Computed values

1. m-hafnium(IV) oxide, fluorine atom occupying an oxygen lattice site neighboring a hydrogen interstitial, O site with Hf coordination number 3 and average bond distance 2.08 Å, supercell moment 1 μB for charge +1, 0 μB for charge 0, metastable atomic arrangement for charge 0: HSE06 hybrid DFT (remark: one charge is never the lowest (negative U); a lower electronic state was found; such energies were too low in their lab check) optical ionization energy (vertical) for electron detrapping from charge 0 1.07 eV
2. 3-hexyne adsorbed on bare θ-TaN(0001), ending in Ta, associative (non-dissociative) adsorption at 1.12 nm⁻²: r2SCAN+rVV10 (remark: the surface is metastable, as it has a lower form) net Bader charge of the adsorbate -1.56 e, adsorption-induced work function change -1.19 eV
3. Si dangling bond (backed by three N) with added Br near the interface of SiO2 on Si3N4, 2.0 Å into the a-Si3N4 from interface 1: HISS (remark: one site in one model; the site was built around H, so may be tight; a lower structure may be missing; not checked against measurements) Br binding energy at fixed charge state q = 0 (free-atom reference, positive = bound) 3.67 eV, Eb(Br) at EF = EV of a-Si3N4 (vs. free Br atom, Eb > 0 means bound) 2.15 eV, bromine binding energy (positive when bound, relative to the free atom) for a midgap Fermi level in amorphous Si3N4 3.67 eV, bromine binding energy (positive when bound, relative to the free atom) for EF at the bottom of the conduction band of amorphous Si3N4 1.81 eV
4. single gas-phase pair of neutral Te and Hg atoms, lowest electronic state found, unrestricted calculation: scalar-relativistic Hartree-Fock (remark: unlike r2SCAN's) net number of unpaired electrons at 0.6 Å 6, net number of unpaired electrons at 0.7 Å 2, net number of unpaired electrons at 2.4 Å 2
5. T-phase (P42/nmc) Hf0.5Zr0.5O2 (110) film with 6 layers of metal ions and vacuum on both sides, indexed on a 3.6 × 3.6 × 5.2 Å cell, Hf and Zr in alternate planes, at +1.5% biaxial strain, bare, held to its symmetry: r2SCAN on r2SCAN+rVV10 geometries (remark: not checked against measurements; keeps its phase only while its symmetry is held) E_surf (mean of both faces, relative to the equally strained crystal) 2.02 J/m2, energy relative to the unstrained bulk monoclinic (P21/c) phase 692.7 meV per cation, abs(E_vac(top face) − E_vac(bottom face)) 0.00 eV
6. the gas-phase dissociation Te(NHMe)2⁺ → Te(NHMe)⁺ + NHMe: ωB97M-V//ωB97X-D3(BJ) (remark: not checked against measurements; a ground state's spin is unsure; spin-contaminated) dissociation energy D_0 2.35 eV
7. H/Si(110) at a coverage of one H on every top-layer Si atom, etch step (*Si)(*SiH)2SiF + HF(g) + HF(g) → (*Si)(*SiH)SiF2 + *SiH2 + HF(g) (HF breaking the Si-Si chain bond, with a second HF as the proton's relay), 1.25 nm² surface cell: rev-vdW-DF2//r2SCAN+rVV10 (remark: r2SCAN+rVV10 missed its lab check on barriers; a lower path may exist) activation energy from the adsorbed state 1.93 eV, transition-state energy relative to the separated reactants 1.25 eV, reverse barrier from the adsorbed products 1.77 eV
8. a-InGaZnO4 (low density, 4.75 g/cc), O atom (neighbours Ga at 1.96 Å (which has 4 O), In at 2.19 Å (5 O), In at 2.21 Å (5 O), In at 2.25 Å (5 O); 2.71 Å from the defect) at an O vacancy (charge +2; the missing O was bonded to 2 In, 1 Ga and 1 Zn; nearest metals Ga at 2.1 Å, In at 2.2 Å, In at 2.7 Å, Zn at 2.9 Å and Ga at 3.1 Å): LAK on r2SCAN geometries (remark: such values missed their lab check; a learned potential made the glass; includes a lasting rearrangement of the glass) ¹⁷O QCC (C_Q) 1.43 MHz, quadrupolar asymmetry parameter ηQ 0.53
9. amorphous SiO2 with 4.1 OH/nm², reaction [C4H9O3P]H* + HfCp2Me2 → [C4H9O3P]Hf(C5H5)2Me* + CH4 (HfCp2Me2 = bis(cyclopentadienyl)dimethylhafnium) at a full inhibitor layer of butylphosphonic acid (bound by BuPO3H2 + OH* → PC4H10O3* + H2O; 3.4 per nm²), less one molecule per cell,, 1.45 nm² supercell: r2SCAN+rVV10 (remark: one patch of a glass that a learned potential made; the slab has a lower form) atoms-in-molecules (AIM) charge of the reacting O atom at the transition state -1.48 e, atoms-in-molecules (AIM) charge of the reacting H atom at the transition state 0.65 e, atoms-in-molecules (AIM) charge of the reacting Hf atom at the transition state 2.19 e, atoms-in-molecules (AIM) charge of the reacting C atom at the transition state -0.51 e
10. gaseous MoO2(OMe)⁻, singlet, anion of: methoxodioxomolybdenum: ωB97X-D3(BJ) stockholder (Hirshfeld) charge on Mo 0.38 e, Hirshfeld charge per terminal O on the central Mo atom -0.53 e, total Hirshfeld charge of the OCH₃ ligand -0.33 e
11. gas-phase reaction Si(CH3)2(N(CH3)2)2 + HOSiH2OSiH2OH → Si(CH3)2(N(CH3)2)(OSiH2OSiH2OH) + HN(CH3)2, second reactant: a molecular model of a pair of neighbouring silanols; surface modeled: silica: transition-state theory with Eckart tunneling on PBE0-D3(BJ)//ωB97X-D3(BJ) (remark: not checked against measurements; a proton relay through the neighboring OH wasn't searched, and can be far lower; part of the path wasn't followed, so the barrier may be higher) log₁₀[k∞(100 °C)/(cm³ molec⁻¹ s⁻¹)] -21.4, log₁₀[k∞(200 °C)/(cm³ molec⁻¹ s⁻¹)] -20.7, log₁₀[k∞(300 °C)/(cm³ molec⁻¹ s⁻¹)] -20.1, log₁₀[k∞(400 °C)/(cm³ molec⁻¹ s⁻¹)] -19.7
12. NiF2 adsorbed on Ni-terminated δ-Ni2Si(100) (axes b < a < c): rev-vdW-DF2 (remark: a pose with a barely broken bond is lower; some starts fell apart, so it may be short-lived) ΔE_ZPE upon adsorption 0.02 eV, net Bader charge of the adsorbate -0.95 e, adsorbate-induced work function change, one adsorbate per 1.05 nm² 0.69 eV, highest harmonic wavenumber of the adsorbate 401 cm^-1
13. the gas-phase reaction SiCl4 + H2O → SiCl3(OH) + HCl: transition-state theory on r2SCAN-D4//PBE0-D3(BJ) (remark: not checked against measurements; the barrier from the reactants' complex may be much higher) log10 of the effective first-order rate constant in s⁻¹ for 100 Pa of coreactant at 200 °C -5.6, log10 of the effective first-order rate constant in s⁻¹ for 100 Pa of coreactant at 300 °C -4.0, log10 of the effective first-order rate constant in s⁻¹ for 100 Pa of coreactant at 400 °C -2.9
14. gaseous CHFBr, name: bromofluoromethyl radical: PBE0-D3(BJ)//ωB97X-D3(BJ) adiabatic ionisation potential (AIP) 8.38 eV
15. monoclinic zirconium(IV) oxide, oxygen divacancy, lowest-energy configuration for each charge state: DD-r2SCAN (remark: the supercell may bias an open shell's anisotropy; not checked against measurements) minimum eigenvalue of the elastic dipole tensor P(q = -1), electron chemical potential at the VBM (positive for a defect that expands the host) -6.0 eV, intermediate principal double-force moment of the defect (elastic dipole, positive = expansive), charge -1, Fermi level at the top of the valence band -2.6 eV, maximum eigenvalue of the elastic dipole tensor Pij for q = -1 and EF = E_VBM (positive = expansive) 4.9 eV
16. Mo_6 cluster on the clean GaN(10-10) surface, prior to any reaction with the substrate: rev-vdW-DF2 (remark: the same calculation in r2SCAN+rVV10 missed its lab check; a larger cell may hold a lower, longer shape; the flat form isn't level) energy of the heaped or upright form less the flat-lying form 0.39 eV
17. single gas-phase pair of neutral Pd and Cd atoms, lowest state found, impact parameter b = 0, vs. Ecm: scalar-relativistic r2SCAN (remark: not checked against measurements) r_min at 1000 eV 0.705 Å, r_min at 3000 eV 0.509 Å
18. 4H-carborundum, hafnium atom occupying a silicon lattice site, lowest-energy configuration for each charge state: r2SCAN meta-GGA (remark: not checked against measurements) relaxation volume of the defect with charge 0 10.0 Å3, slope of the defect formation energy versus biaxial strain in the (001) plane (tensile positive) for charge state 0 -302 meV/%, ∂E_form/∂ε for [100] uniaxial loading with free lateral relaxation, tensile strain positive, charge 0 -121 meV/%
19. B-Ta2O5 (space group C2/c), interstitial F, with the pure elements as reservoirs: rev-vdW-DF2 with HSE06 band edges (remark: a lower state may be missing; not checked against measurements) formation energy (EF = Eg/2) -0.25 eV, favoured charge state with the Fermi energy at the middle of the band gap -1 e
20. Al(hfac) adsorbed on Ir(111), hfac: hexafluoroacetylacetonate: RPBE//rev-vdW-DF2 (remark: the same calculation in rev-vdW-DF2 missed its lab check) E_f [Al(s)/H2O(g)/CH4(g)/HF(g)/H2(g) references] 9.68 eV
21. gaseous GaMe(CF3), name: methyl(trifluoromethyl)gallium: ωB97M-V without VV10//ωB97X-D3(BJ) magnitude of the dipole moment 2.98 D
22. substitutional fluorine impurity (F_O) in amorphous In2O3, O site, originally CN = 4 with r(O–In) = 2.12, 2.12, 2.18, 2.25 Å: r2SCAN meta-GGA (remark: a learned potential made the glass; not checked against measurements; one site in one model; the ion has left its site, so it's more like an interstitial near a neutral vacancy; in a larger cell the conduction band may take its electrons) transition level ε(+1/-1) measured down from the CBM -1.51 eV
23. dititanium nitride (space group P4_2/mnm), O bound to the N vacancy, O coordinated by 6 Ti, vacancy formation energy included, O from H2O releasing H2, removed N referenced to elemental N: RPBE on rescaled r2SCAN geometries (remark: not checked against measurements) solution energy without ZPE correction 0.97 eV, zero-point-corrected dissolution energy (zero-point term from r²SCAN) 0.77 eV
24. Cu(CH3)(ads) on Al-terminated CuAl2(001), θ phase: rev-vdW-DF2 shortest bond between an Cu atom of the adsorbate and an Cu atom of the surface 2.41 Å, minimum bond length from adsorbed-species copper to surface aluminum 2.56 Å, internal Cu-C bond length of the adsorbate 1.95 Å, internal C-H bond length of the adsorbate 1.10 Å